Calculated properties

SCAN+rVV10 predicts that Sr2CuO2Cl2 (I4/mmm) has a density of states within about 0.2 eV of the Fermi energy of 0.119 states/eV per atom.